{"formula": "Hf", "sg": "P6_3/mmc", "case": "under (0001)[2-1-10] shear, all other stress components relaxed", "xc": "DFT (r2SCAN)", "distance between the Hf-Hf neighbours that the load stretches most (at 17.5% shear strain) [Å]": 3.410, "distance between the Hf-Hf neighbours that the load stretches most (at 19.2% shear strain) [Å]": 3.446, "distance between the Hf-Hf neighbours that the load stretches most (at 21% shear strain) [Å]": 3.483}